C₂H₅(ads) on Ru(0001) precovered with cyclopentadienyl (Cp) groups at 1.9 per nm², A = 1.59 nm²; rev-vdW-DF2; closest C(ads)–Ru(surf) contact: 2.19 Å; closest H(ads)–Ru(surf) contact: 1.92 Å; longest carbon-hydrogen bond length in the adsorbate: 1.17 Å; d(C–C) in the adsorbate: 1.54 Å